Simulation summary

r²SCAN predicts that N_O point defect close to the interface of amorphous HfO2 on amorphous In2O3 (2.3 Å into the amorphous In2O3 from interface 1) (remark: one site in one model; the glass itself may hold the carrier; includes a wider rearrangement of the stack; an unsure charge correction; its depth differs with its charge; the same calculation in HSE06 missed its lab check) has an E_t − E_v (+7/+5), a-In2O3 of 0.08 eV.